crystal  case  theory  remark  Gibbs free energy of the product complex relative to the separated reactants at 25 °C [kJ mol⁻¹]
the aqueous cleavage of the Si-N bond of Si(OH)3-NHSiH3 (a cluster model of silicon nitride) by HF2⁻  2 further explicit waters, etchant at 1 mol/L, associative path  ωB97M-V/C-PCM//B3LYP-D4  this method missed its lab check  -28.1